Relaxed structures from a DFT study of cleavage through a sheet of Ti on Rh sites in the (111) plane of Rh (Fm-3m); 4.0 Ti per nm² or 1 per 4 primitive cells of the plane, neutral cell, cut between atomic planes 2.19 Å apart

They can include metastable forms, forms that only their symmetry keeps from distorting, and reference structures, such as a clean host or a free molecule. Many lattices were held, and may come from another functional. Learned potentials proposed many of the starting structures, and made any amorphous part.

A slab (27 Rh and 1 Ti atoms), relaxed in r2SCAN with the first 4 atoms held:
28
Lattice="5.3743 0 0 2.6871 4.6543 0 0 0 25.7" pbc="T T F"
Rh 1.344 0.775 12.832
Rh 4.031 0.775 12.832
Rh 2.687 3.102 12.832
Rh 5.375 3.102 12.832
Rh 1.344 0.775 6.287
Rh 4.031 0.774 6.298
Rh 2.687 3.102 6.298
Rh 5.375 3.102 6.298
Rh 2.689 1.552 8.442
Rh 5.373 1.552 8.442
Rh 4.031 3.876 8.442
Rh 6.718 3.878 8.446
Rh 1.344 2.326 10.617
Rh 4.031 2.326 10.633
Rh 2.688 4.654 10.617
Rh 5.374 4.654 10.617
Rh 6.718 3.878 14.973
Rh 2.688 1.551 15.055
Rh 5.373 1.551 15.055
Rh 4.031 3.877 15.055
Rh 0.01 0.005 17.245
Rh 2.678 0.005 17.245
Rh 1.344 2.315 17.245
Rh 4.031 2.326 17.27
Ti 1.344 0.775 19.352
Rh 4.031 0.791 19.4
Rh 2.702 3.094 19.4
Rh 5.36 3.094 19.4

A periodic cell of the crystal with a sheet of the guest (Rh27Ti), relaxed in r2SCAN:
{"group": "R-3m", "cell": {"a": 5.374, "c": 46.218}, "sites": [["Rh", "6c", 0, 0, 0.143], ["Rh", "6c", 0, 0, 0.286], ["Rh", "6c", 0, 0, 0.4297], ["Rh", "9e", 0, 0.5, 0], ["Rh", "18h", 0, 0.5, 0.4285], ["Rh", "18h", 0.0003, 0.5002, 0.714], ["Rh", "18h", 0.0005, 0.5003, 0.8571], ["Ti", "3a", 0, 0, 0]]}
